{"formula": "15R-SiC", "sg": "R3m", "case": "-0.8% uniaxial strain along [1-100]", "xc": "PET-OMAD-S (machine-learned potential)", "energy relative to the unstrained cell [meV/atom]": 0.883, "uniaxial stress, positive in tension [GPa]": -3.484}
{"formula": "In6S7 (indium sulfide)", "sg": "P21/m, #11", "case": "-0.75% isotropic strain within the (010) plane", "xc": "r2SCAN", "energy relative to the unstrained cell [meV/atom]": 0.782, "mean in-plane stress, positive in tension [GPa]": -0.633}
{"formula": "Sr3Al3Si2SbO14", "sg": "P321", "case": "+0.75% biaxial strain in the (0001) plane", "xc": "r2SCAN", "energy relative to the unstrained cell [meV/atom]": 0.662, "mean in-plane stress, positive in tension [GPa]": 1.357}
{"formula": "CaGa4O7", "sg": "C2/c", "case": "+2.4% uniaxial strain along [100]", "xc": "r2SCAN", "energy relative to the unstrained cell [meV/atom]": 2.285, "uniaxial stress, positive in tension [GPa]": 2.253}
{"formula": "Co5Ga6", "sg": "Immm", "case": "+2% uniaxial strain along [100], other dimensions held", "xc": "PET-OMat-S (machine-learned potential)", "energy relative to the unstrained cell [meV/atom]": 3.971, "uniaxial stress, positive in tension [GPa]": 4.839}
{"formula": "La-Co compound LaCo", "sg": "P63/mmc, #194", "case": "+0.5% isotropic strain within the (0001) plane", "xc": "MACE-MPA-0 (machine-learned potential)", "energy relative to the unstrained cell [meV/atom]": 0.413, "mean in-plane stress, positive in tension [GPa]": 0.593}
{"formula": "Ti2SnN (titanium tin nitride)", "sg": "P63/mmc, #194", "case": "+1% isotropic strain within the (0001) plane", "xc": "PET-MAD-S 1.6 (machine-learned potential)", "energy relative to the unstrained cell [meV/atom]": 1.845, "mean in-plane stress, positive in tension [GPa]": 2.023}
{"formula": "L21 Ni2CuSn", "case": "uniaxial ε_[001] = +1.5%, ε⊥ = 0", "xc": "SevenNet-l3i5 (machine-learned potential)", "energy relative to the unstrained cell [meV/atom]": 1.318, "uniaxial stress, positive in tension [GPa]": 2.063}
{"formula": "In3Al2P2Sb3", "sg": "R3m, #160", "case": "-1.2% axial strain in the [1-100] direction", "xc": "SOGGA", "energy relative to the unstrained cell [meV/atom]": 0.717, "uniaxial stress, positive in tension [GPa]": -0.762}
{"formula": "LiCd2InSe4", "sg": "I-42m", "case": "+1.5% biaxial strain in the (001) plane", "xc": "PET-OMat-S (machine-learned potential)", "energy relative to the unstrained cell [meV/atom]": 1.568, "mean in-plane stress, positive in tension [GPa]": 0.579}
{"formula": "Sc4In3N7 (scandium indium nitride)", "sg": "I4/mmm, #139", "case": "+0.5% isotropic strain within the (001) plane", "xc": "PET-MAD-S 1.6 (machine-learned potential)", "energy relative to the unstrained cell [meV/atom]": 0.628, "mean in-plane stress, positive in tension [GPa]": 1.673}
{"formula": "tetragonal InTe", "case": "-2.4% isotropic strain within the (100) plane", "xc": "r2SCANh", "energy relative to the unstrained cell [meV/atom]": 6.456, "mean in-plane stress, positive in tension [GPa]": -1.331}
{"formula": "Y2Au3Si (yttrium gold silicide)", "sg": "Pmm2, #25", "case": "+1% isotropic strain within the (100) plane", "xc": "MACE-MPA-0 (machine-learned potential)", "energy relative to the unstrained cell [meV/atom]": 2.653, "mean in-plane stress, positive in tension [GPa]": 1.979}
{"formula": "RuO4 (ruthenium oxide)", "sg": "C2/c, #15", "case": "ε_biax = -3% in the (100) plane, all other strains zero", "xc": "r2SCAN+D3(BJ)", "energy relative to the unstrained cell [meV/atom]": 5.080, "mean in-plane stress, positive in tension [GPa]": -1.553}
{"formula": "Cs2PdHgBr6 (cesium palladium mercury bromide)", "sg": "I4/mmm, #139", "case": "uniaxial ε_[100] = -3%, ε⊥ = 0", "xc": "r2SCAN", "energy relative to the unstrained cell [meV/atom]": 3.058, "uniaxial stress, positive in tension [GPa]": -0.900}
{"formula": "Mg5SSeTe3", "sg": "R3m", "case": "+2.4% uniaxial strain along [1-100], other dimensions held", "xc": "MACE-MPA-0+D3(BJ) (machine-learned potential)", "energy relative to the unstrained cell [meV/atom]": 3.745, "uniaxial stress, positive in tension [GPa]": 1.672}
{"formula": "Ti-Ni-Al compound Ti6NiAl", "sg": "Pm-3, #200", "case": "-0.5% isotropic strain within the (001) plane", "xc": "PET-OMAD-S (machine-learned potential)", "energy relative to the unstrained cell [meV/atom]": 0.544, "mean in-plane stress, positive in tension [GPa]": -1.151}
{"formula": "Ca3YNP2", "sg": "Immm, #71", "case": "+1.5% axial strain in the [001] direction", "xc": "PET-OMat-S+D3(BJ) (machine-learned potential)", "energy relative to the unstrained cell [meV/atom]": 1.990, "uniaxial stress, positive in tension [GPa]": 1.961}
{"formula": "BaSr2Ti3O9", "sg": "P-3m1", "case": "+1.6% uniaxial strain along [11-20]", "xc": "PBEsol", "energy relative to the unstrained cell [meV/atom]": 2.590, "uniaxial stress, positive in tension [GPa]": 4.501}
{"formula": "Mg2Si", "sg": "Fm-3m", "case": "+2.4% uniaxial strain along [111], other dimensions held", "xc": "r2SCAN", "energy relative to the unstrained cell [meV/atom]": 4.556, "uniaxial stress, positive in tension [GPa]": 2.799}
{"formula": "SnC9Si2", "sg": "P-4m2, #115", "case": "uniaxial ε_[110] = +3.6%, ε⊥ = 0", "xc": "PET-MAD-S 1.6 (machine-learned potential)", "energy relative to the unstrained cell [meV/atom]": 15.66, "uniaxial stress, positive in tension [GPa]": 16.11}
{"formula": "Co-Ru-Ag-Cu compound Co3RuAg6Cu6", "sg": "Pm, #6", "case": "uniaxial ε_[100] = +1%, ε⊥ = 0", "xc": "r2SCAN", "remark": "doubtful", "energy relative to the unstrained cell [meV/atom]": 0.943, "uniaxial stress, positive in tension [GPa]": 2.195}
{"formula": "Ta-Ni-Pt compound TaNiPt", "sg": "C2/m, #12", "case": "+3% isotropic strain within the (001) plane", "xc": "CHGNet 0.3.0 (machine-learned potential)", "energy relative to the unstrained cell [meV/atom]": 8.347, "mean in-plane stress, positive in tension [GPa]": 2.677}
{"formula": "Cu-Au-Sn compound CuAuSn", "sg": "I4/mmm, #139", "case": "+3% isotropic strain within the (001) plane", "xc": "SevenNet-l3i5 (machine-learned potential)", "energy relative to the unstrained cell [meV/atom]": 8.418, "mean in-plane stress, positive in tension [GPa]": 2.254}
{"formula": "Co-Pt-In compound CoPt6In", "sg": "P4/mmm, #123", "case": "+1% isotropic strain within the (001) plane", "xc": "MACE-MPA-0 (machine-learned potential)", "remark": "not the ground state", "energy relative to the unstrained cell [meV/atom]": 1.938, "mean in-plane stress, positive in tension [GPa]": 1.934}
{"formula": "LiNbO2", "sg": "P63/mmc", "case": "+1.5% uniaxial strain along [1-100]", "xc": "PET-OMAD-S (machine-learned potential)", "energy relative to the unstrained cell [meV/atom]": 2.626, "uniaxial stress, positive in tension [GPa]": 5.827}
{"formula": "C4H4GaI3N2", "sg": "P-1, #2", "case": "+0.8% isotropic strain within the (001) plane", "xc": "rVV10", "energy relative to the unstrained cell [meV/atom]": 0.136, "mean in-plane stress, positive in tension [GPa]": 0.148}
{"formula": "In5C3N", "sg": "P63mc, #186", "case": "+1.5% isotropic strain within the (10-10) plane", "xc": "r2SCAN", "energy relative to the unstrained cell [meV/atom]": 3.870, "mean in-plane stress, positive in tension [GPa]": 2.564}
{"formula": "BeSn2ZnTe4", "sg": "C2/m", "case": "-3% biaxial strain in the (001) plane, other dimensions held", "xc": "PBEsol", "remark": "doubtful", "energy relative to the unstrained cell [meV/atom]": 18.33}
{"formula": "HgZn4S2Te3", "sg": "R3m, #160", "case": "ε_biax = +1% in the (0001) plane, all other strains zero", "xc": "PET-OMAD-S (machine-learned potential)", "energy relative to the unstrained cell [meV/atom]": 1.693, "mean in-plane stress, positive in tension [GPa]": 1.069}
{"formula": "C4H7BrINTe2", "sg": "Cc", "case": "+2% uniaxial strain along [001], other dimensions held", "xc": "PET-OMat-S (machine-learned potential)", "energy relative to the unstrained cell [meV/atom]": 0.267, "uniaxial stress, positive in tension [GPa]": 0.165}
{"formula": "Pt-In compound Pt2In3", "sg": "P-3m1, #164", "case": "-4.5% axial strain in the [0001] direction", "xc": "r2SCAN", "remark": "doubtful", "energy relative to the unstrained cell [meV/atom]": 20.70}